When rock-salt BaTe in Fm-3m, No. 225 (+0.75% biaxial strain parallel to (001)) is calculated with r2SCAN, the density is 4.932 g/cm³, the mean distance to the nearest neighbour is 3.524 Å, the shortest distance from Ba to its first shell of neighbours is 3.524 Å, the longest distance from Ba to its first shell of neighbours is 3.557 Å and the strain normal to the (001) plane is -0.198 %. In the lab, unstrained BaTe (Fm-3m) shows a density of 5.13 g/cm³ (298 K).
When AlIn2GaS2Se4 in P1, No. 1 is calculated with PBEsol (remark: doubtful), the hole mass (harmonic mean over directions) is 1.108 m_e.
We ran r2SCAN+SOC on W4Si3Ge5 in Imm2, No. 44 and found that its energy of formation is 0.0 eV/atom.
When MnWV4 in I-4m2, No. 119 is calculated with PBEsol, the density of states within about 0.4 eV of the Fermi level is 0.902 states/eV per atom, the spin polarisation near the Fermi level is 38.42 %, the highest zone-centre vibration of the computed cell is 449.8 cm⁻¹, the largest spin moment on one atom is 2.484 μB and the energy of mixing from WV2 and MnV2 in the Fd-3m structure is 53.94 meV/atom.
We ran r2SCAN on In7P6As in R3m and found that its lattice constant a is 4.197 Å, its lattice constant c is 71.97 Å, its density is 4.831 g/cm³ and its mean distance to the nearest neighbour is 2.562 Å.
When WTiSiGe3 in Amm2, No. 38 is calculated with PBEsol, the phonon-limited resistivity at 300 K is 15 μΩ cm.
When Li2MgPbSe4 in I-4, No. 82 is calculated with HSE06, the theoretical smallest direct gap is 1.911 eV.
When YSc2InN4 in P4mm, No. 99 (+0.75% biaxial strain parallel to (001)) is calculated with PET-OMAD-S+D3(BJ) (machine-learned potential), the energy relative to the unstrained cell is 1.662 meV/atom and the mean in-plane stress, positive in tension is 2.883 GPa.